According to vdW-DF-cx, a sheet of MoO3-II [P21/m] (1 layer) has a VBM depth below vacuum of 8.4 eV. In the lab, MoO3 (Pnma) shows an ionisation energy of 9.5 eV. According to RPBE, the CrAu4(110) surface [I4/m, tetragonal] (4.6-Å-thick slab) has a workfunction of 4.7 eV. According to PBE, the KMnP(100) surface [P4/nmm, tetragonal] (3.8-Å-thick slab) (remark: not the ground state) has a mean nearest-neighbor separation of 2.549 Å, a film thickness (nucleus to nucleus) of 2.917 Å and a min. internuclear distance of 2.235 Å. At the r2SCAN level, ThSiO4 [I41/amd] shows a calculated E_gap of 5.6 eV. At the HSE06 level, a sheet of GeSb2Te4 [R3m] (1 layer) shows a calculated E_gap of 0.7 eV. At the PW91 level, the rhombohedral Sb(11-20) surface [R-3m, rhombohedral] (10.9-Å-thick slab) (remark: doubtful: it includes the strain energy of another functional's geometry) shows a surface energy σ of 0.4 J/m2. According to PBE, a neutral Ga_As center (site 3 of 3) in ordered In0.75Ga0.25P0.25As0.75 [Pm, monoclinic] (32-atom supercell) has an average outward displacement of the defect's nearest neighbors of 0.001 Å and a max. displacement of host atoms of 0.217 Å. According to PBEsol, the C40 CrSi2(0001) surface (8.5-Å-thick slab) (remark: doubtful) has a workfunction of 4.4 eV. In the lab, CrSi2 (C40, P6222) shows a work function of 3.9 eV. According to HSE06, the ordered Ge0.75Sn0.25(10-10) surface [P-3m1, trigonal] (10.8-Å-thick slab passivated with hydrogen) has a calculated E_gap of 1.0 eV. According to PBEsol, the (11-20) surface of Ga4AlP5 [R3m] (5.8 Å film) has an electron affinity of 5.1 eV. At the PBEsol level, a neutral Al-on-Bi antisite (site 2 of 2) in Bi2FeAlO6 [R3] (40-atom cell, from the pure elements) (remark: not the ground state) shows a defect formation energy of -2.2 eV. At the LAK level, Bi2Sb2SeSTe4 [Cm] (remark: doubtful: it includes the strain energy of another functional's geometry) shows a mixing energy relative to BiSbSeTe2 and BiSbSTe2 in the Cm structure of 1.383 meV/atom.